According to r2SCAN+rVV10 with HSE06 band edges, a Cl-on-Se substitution in Sb₄P₆Se₁₈ (No. 14) (4e site, x = 0.16, y = 0.65, z = 0.11, in the growth limit that most favours the defect) (remark: further charges may be stable) has a formation energy (E_F = E_g/2) of 0.58 eV. At the r2SCAN with HSE06 band edges level, a N-site vacancy in magnesium titanium nitride (MgTiN₂) (No. 166) (under the most favorable growth conditions for the defect) (remark: further charges may be stable; By its imaginary polar vibration the perfect crystal would distort at 0 K, and these numbers are for the undistorted form) shows a formation energy (E_F = E_g/2) of -0.69 eV. According to r2SCAN+rVV10 with HSE06 band edges, a H interstitial defect in strontium zinc bismuth phosphide (Sr₂ZnBiP) (No. 11) (under the most favorable growth conditions for the defect) has a formation energy (E_F = E_g/2) of 0.56 eV. According to r2SCAN with HSE06 band edges, N on As's site in ZnAs (Pbca) (in the growth that favours it most) has a formation energy (E_F = E_g/2) of 2.60 eV. According to r2SCAN with HSE06 band edges, antisite Ca on the Zr sublattice in calcium zirconium oxide (Ca₂ZrO₄) (No. 55) (under the most favorable growth conditions for the defect) (remark: further charges may be stable) has a formation energy (E_F = E_g/2) of 0.09 eV. At the r2SCAN+rVV10 with HSE06 band edges level, antisite Sb on the Al sublattice in aluminum bismuth antimonide (Al₂BiSb) (No. 122) (under the most favorable growth conditions for the defect) shows a formation energy (E_F = E_g/2) of 2.01 eV. According to r2SCAN+rVV10 with HSE06 band edges, a Br-on-S substitution in strontium sulfide (SrS₃) (No. 41) (8b position, fractional coordinates 0.14, 0.17, 0.64, optimal growth conditions for forming the defect) (remark: further charges may be stable) has a formation energy (E_F = E_g/2) of 0.08 eV. According to r2SCAN with HSE06 band edges, a Cr-on-Zn substitution in defect chalcopyrite Ga₂ZnS₄ (under the most favorable growth conditions for the defect) has a formation energy (E_F = E_g/2) of 0.96 eV. At the r2SCAN with HSE06 band edges level, Mg on Cu's site in CuInZrSe3 (Cmcm) (in the growth that favours it most) shows a formation energy (E_F = E_g/2) of 0.53 eV. At the r2SCAN with HSE06 band edges level, La on Ca's site in diopside (CaMgSi2O6) (C2/c) (in the growth that favours it most) (remark: further charges may be stable) shows a formation energy (E_F = E_g/2) of -0.36 eV. At the r2SCAN+rVV10 with HSE06 band edges level, N on Te's site in Zn4TeSe3 (P-43m) (in the growth that favours it most) shows a formation energy (E_F = E_g/2) of 1.36 eV. At the r2SCAN with HSE06 band edges level, Sn vacancy in BaGaSnH (P3m1) (in equilibrium with the phases into which the crystal would decompose) shows a formation energy (E_F = E_g/2) of 2.04 eV. At the r2SCAN with HSE06 band edges level, interstitial Ge in SnGeO4 (I41md) (in the growth that favours it most) (remark: further charges may be stable) shows a formation energy (E_F = E_g/2) of 0.00 eV. At the r2SCAN+rVV10 with HSE06 band edges level, S on Cd's site in Hg3CdS4 (I-42m) (in the growth that favours it most) (remark: further charges may be stable) shows a formation energy (E_F = E_g/2) of 1.36 eV. At the r2SCAN+rVV10 with HSE06 band edges level, a H interstitial defect in potassium copper niobium selenide (KCu₂NbSe₄) (No. 40) (under the most favorable growth conditions for the defect) shows a formation energy (E_F = E_g/2) of 1.92 eV. At the r2SCAN+rVV10 with HSE06 band edges level, Nb on Th's site in ThCl4 (I41/amd) (in the growth that favours it most) (remark: further charges may be stable) shows a formation energy (E_F = E_g/2) of 1.47 eV. According to r2SCAN with HSE06 band edges, Cr on Ga's site in GaAlN2 (P3m1) (in the growth that favours it most) has a formation energy (E_F = E_g/2) of 1.11 eV. At the r2SCAN with HSE06 band edges level, a F-on-O substitution in barium calcium tungsten oxide (Ba₂CaWO₆) (No. 87) (8h position, fractional coordinates 0.24, 0.3, 0, optimal growth conditions for forming this defect) (remark: further charges may be stable) shows a formation energy (E_F = E_g/2) of -0.78 eV. According to r2SCAN+rVV10 with HSE06 band edges, a H interstitial defect in silver cadmium indium selenide (AgCd₂InSe₄) (No. 121) (under the most favorable growth conditions for the defect) has a formation energy (E_F = E_g/2) of 1.22 eV. According to r2SCAN with HSE06 band edges, an Al-on-Zr substitution in Zr₃SiO₈ (No. 121) (4d position, fractional coordinates 0, 0.5, 0.25, optimal growth conditions for forming this defect) has a formation energy (E_F = E_g/2) of 0.21 eV. According to r2SCAN with HSE06 band edges, the Ca self-interstitial in K2NiF4-type Ca₂GeO₄ (No. 139) (under the most favorable growth conditions for the defect) (remark: further charges may be stable) has a formation energy (E_F = E_g/2) of 4.06 eV. At the r2SCAN+rVV10 with HSE06 band edges level, interstitial Ru in 2H-MoS2 (P63/mmc) (in the growth that favours it most) (remark: further charges may be stable) shows a formation energy (E_F = E_g/2) of 2.81 eV. According to r2SCAN with HSE06 band edges, an Y-on-Zr substitution in monoclinic ZrO₂ (No. 14) (under the most favorable growth conditions for the defect) (remark: further charges may be stable) has a formation energy (E_F = E_g/2) of 0.11 eV. At the r2SCAN+rVV10 with HSE06 band edges level, a Sn-on-As substitution in RbGe₃As₃ (No. 62) (4c site (0.04, 0.25, 0.87), most favorable growth conditions for this defect) shows a formation energy (E_F = E_g/2) of 0.67 eV.